Calculated properties

HSE06 hybrid DFT run on zinc-blende GaAs (F-43m), Ru on Ga's site (remark: unreliable, as a larger cell changes the relaxation energy greatly) finished: average vibrational quantum for electron capture by a centre of charge +1 = 21 meV
r2SCAN with HSE06 band edges run on zinc-blende GeSi, Au interstitial defect (remark: a lower state may be missing; unreliable, as a larger cell changes the relaxation energy greatly) finished: average phonon energy for hole capture in charge state 0 = 18 meV